Simulation summary

| Formula | Space group | Method | Remark | Average electron effective mass [m₀] |
|---|---|---|---|---|
| Ba3As2P | P-62m | r²SCAN+D3(BJ) | - | 0.28 |
| Ca3In3S3ICl2 | Cm | DFT (LDA) | doubtful | 1.09 |
| Be2Hg2Zn3Te7 | R3m | DFT (r2SCAN) | - | 0.10 |
| triclinic Br1 Cl1 Hf1 Se2 | P1, No. 1 | HLE17 | doubtful | 2.98 |
| monoclinic Cl2 Hg1 Sb2 Se2 | C2/m, No. 12 | DFT (r2SCAN) | - | 0.21 |
| MgCu2SnSe3Te | Cm | HSEsol+SOC | - | 0.12 |
| rhombohedral Mg5 Se2 Te3 | R3m, No. 160 | DFT (LDA) | - | 0.20 |
| trigonal titanium lead oxide (TiPb<sub>2</sub>O<sub>6</sub>) | P-31m, No. 162 | DFT-PBEsol | - | 0.24 |
| rhombohedral Bi1 Sb2 Sc1 Te6 | R3m, No. 160 | r²SCAN+rVV10 | - | 0.42 |
| tetragonal Ge1 K2 Mg1 Te4 | I-42m, No. 121 | DFT (r2SCAN) | - | 0.39 |
| tetragonal beryllium magnesium tin antimonide (BeMgSn<sub>2</sub>Sb<sub>4</sub>) | I-42m, No. 121 | TASK | doubtful: the gap is so narrow that the bands may be inverted | 0.12 |
| trigonal Cd1 Se1 Te2 Zn2 | P3m1, No. 156 | DFT (r2SCAN) | - | 0.11 |
| tetragonal Ag1 Al3 As2 Se2 | P-4m2, No. 115 | DFT (r2SCAN) | - | 0.16 |
| orthorhombic Al1 As1 O1 Zn1 | Pca2<sub>1</sub>, No. 29 | AK13 | - | 0.24 |
| monoclinic Ge1 I2 Sr4 Te1 | P2/m, No. 10 | r²SCAN+D3(BJ) | - | 0.36 |
| W2Mo2Se5Te3 | P3m1 | r²SCAN+rVV10 | - | 0.78 |